At the r2SCAN+rVV10 level, orthorhombic MnMg2BaSe4 (space group Cmcm, No. 63) shows a closest Mn–Se contact distance of 2.44 angstrom, a closest Mg–Se contact distance of 2.69 angstrom and a closest Ba–Se contact distance of 3.20 angstrom.
According to r2SCAN+U, tetragonal NpBaNa2F8 (space group I-4m2, No. 119) has a closest Np–F contact distance of 2.28 angstrom, a closest Na–F contact distance of 2.50 angstrom and a closest Ba–F contact distance of 2.60 angstrom.
At the r2SCAN level, monoclinic Au2Ag3Pd2 (space group C2/m, No. 12) shows a closest Pd–Au contact distance of 2.81 angstrom, an Ag–Ag nearest-neighbor distance of 2.85 angstrom and a closest Ag–Au contact distance of 2.85 angstrom.
At the r2SCAN level, orthorhombic AuCoPa (space group Cmcm, No. 63) shows a Co–Co nearest-neighbor distance of 2.60 angstrom, a closest Co–Au contact distance of 2.63 angstrom and a closest Pa–Co contact distance of 2.64 angstrom.
At the r2SCAN level, Sc2Fe3Si4 (space group P21/c) shows a closest Fe–Si contact distance of 2.33 angstrom and a closest Sc–Si contact distance of 2.65 angstrom.
At the r2SCAN+rVV10 level, trigonal InCdTmCl6 (space group P-31c, No. 163) shows a closest Tm–Cl contact distance of 2.60 angstrom, a closest Cd–Cl contact distance of 2.63 angstrom and a closest In–Cl contact distance of 3.13 angstrom.
At the r2SCAN level, orthorhombic Ir5Rh4 (space group Immm, No. 71) shows an Ir–Ir nearest-neighbor distance of 2.69 angstrom and a closest Rh–Ir contact distance of 2.69 angstrom.
At the r2SCAN+U level, monoclinic Fe4Cs7F15 (space group P2_1/c, No. 14) shows a closest Fe–F contact distance of 1.96 angstrom and a closest Cs–F contact distance of 2.92 angstrom.
According to r2SCAN, tetragonal Ni9Ti2Hf (space group P4/mmm, No. 123) has a Ni–Ni nearest-neighbor distance of 2.52 angstrom, a closest Ti–Ni contact distance of 2.52 angstrom and a closest Hf–Ni contact distance of 2.56 angstrom.
At the r2SCAN level, orthorhombic Zn2RaSi2O7 (space group Cmcm, No. 63) shows a closest Si–O contact distance of 1.60 angstrom, a closest Zn–O contact distance of 1.94 angstrom and a closest Ra–O contact distance of 2.73 angstrom.
At the r2SCAN level, monoclinic Sn2Rh4La3 (space group C2/m, No. 12) shows a closest Rh–Sn contact distance of 2.67 angstrom and a closest La–Rh contact distance of 2.90 angstrom.
At the r2SCAN level, BaAgZnF6 (space group C2) shows a closest Zn–F contact distance of 1.96 angstrom, a closest Ag–F contact distance of 2.11 angstrom and a closest Ba–F contact distance of 2.57 angstrom.
At the r2SCAN level, rhombohedral ZnAu3Sc4 (space group R-3m, No. 166) shows a closest Sc–Au contact distance of 2.80 angstrom and a closest Sc–Zn contact distance of 2.93 angstrom.
According to r2SCAN+rVV10, orthorhombic C4H6ClN3O5 (space group Pca2_1, No. 29) has a closest H–N contact distance of 1.01 angstrom, a closest C–H contact distance of 1.08 angstrom, a closest C–O contact distance of 1.22 angstrom, a closest C–N contact distance of 1.31 angstrom and a closest O–Cl contact distance of 1.44 angstrom.
According to r2SCAN, cubic IrFeMnV (space group F-43m, No. 216) has a closest Mn–Fe contact distance of 2.57 angstrom, a closest V–Fe contact distance of 2.57 angstrom and a closest V–Ir contact distance of 2.57 angstrom.
According to r2SCAN+U, tetragonal Pu3AgRb4O12 (space group I4/m, No. 87) has a closest Pu–O contact distance of 1.85 angstrom, a closest Ag–O contact distance of 2.43 angstrom and a closest Rb–O contact distance of 3.05 angstrom.
At the r2SCAN+rVV10 level, orthorhombic Bi7Pd2Ba3 (space group Cmmm, No. 65) shows a closest Pd–Bi contact distance of 2.77 angstrom and a closest Ba–Bi contact distance of 3.58 angstrom.
According to r2SCAN+U+rVV10, trigonal VInScCl6 (space group P-31c, No. 163) has a closest Sc–Cl contact distance of 2.49 angstrom, a closest V–Cl contact distance of 2.49 angstrom and a closest In–Cl contact distance of 3.12 angstrom.
According to r2SCAN+U, hexagonal barium cuprate (space group P6_3/mmc, No. 194) has a closest Cu–O contact distance of 1.73 angstrom and a closest Ba–O contact distance of 2.69 angstrom.
At the r2SCAN level, triclinic Al2Ag13 (space group P-1, No. 2) shows a closest Ag–Al contact distance of 2.80 angstrom and an Ag–Ag nearest-neighbor distance of 2.82 angstrom.
At the r2SCAN level, Sr2Au5Zn2 (space group P4/mmm) shows a Zn–Zn nearest-neighbor distance of 2.52 angstrom, a closest Au–Zn contact distance of 2.58 angstrom, an Au–Au nearest-neighbor distance of 3.14 angstrom and a closest Sr–Au contact distance of 3.14 angstrom.
At the r2SCAN+U level, tetragonal NbTaFeO6 (space group P4_2nm, No. 102) shows a closest Nb–O contact distance of 1.97 angstrom, a closest Ta–O contact distance of 1.97 angstrom and a closest Fe–O contact distance of 2.10 angstrom.
According to r2SCAN, rhombohedral CoFe3Si4 (space group R3, No. 146) has a closest Co–Si contact distance of 2.26 angstrom and a closest Fe–Si contact distance of 2.27 angstrom.
According to r2SCAN, TaVRu (space group P4/nmm) has a V–V nearest-neighbor distance of 2.57 angstrom, a closest V–Ru contact distance of 2.67 angstrom and a closest Ta–Ru contact distance of 2.69 angstrom.
At the r2SCAN level, monoclinic Cu2Pd2V (space group C2/m, No. 12) shows a Cu–Cu nearest-neighbor distance of 2.58 angstrom and a closest V–Pd contact distance of 2.59 angstrom.
At the r2SCAN level, rhombohedral Co7Mn2Sc3 (space group R-3m, No. 166) shows a Co–Co nearest-neighbor distance of 2.38 angstrom, a closest Mn–Co contact distance of 2.47 angstrom, a closest Sc–Co contact distance of 2.79 angstrom and a closest Sc–Mn contact distance of 2.86 angstrom.
At the r2SCAN level, Cu3(AsO4)2 (space group P-1) shows a closest As–O contact distance of 1.66 angstrom and a closest Cu–O contact distance of 1.91 angstrom.
According to r2SCAN+rVV10, tetragonal SnMgRb2Se4 (space group I-42m, No. 121) has a closest Sn–Se contact distance of 2.55 angstrom, a closest Mg–Se contact distance of 2.62 angstrom and a Rb–Rb nearest-neighbor distance of 3.44 angstrom.
At the r2SCAN level, orthorhombic Rh4Sr3Ge4 (space group Immm, No. 71) shows a closest Rh–Ge contact distance of 2.43 angstrom, a closest Sr–Rh contact distance of 3.23 angstrom and a closest Sr–Ge contact distance of 3.26 angstrom.
At the r2SCAN level, LaSc4Se6 (space group Cmcm) shows a closest Sc–Se contact distance of 2.71 angstrom and a closest La–Se contact distance of 2.97 angstrom.
At the r2SCAN level, tetragonal AlThLiSi2 (space group I-4m2, No. 119) shows a Si–Si nearest-neighbor distance of 2.44 angstrom, a closest Al–Si contact distance of 2.56 angstrom, a closest Li–Si contact distance of 2.56 angstrom and a closest Th–Si contact distance of 3.13 angstrom.
According to r2SCAN, orthorhombic nickel trialuminide (space group Cmcm, No. 63) has a closest Ni–Al contact distance of 2.44 angstrom.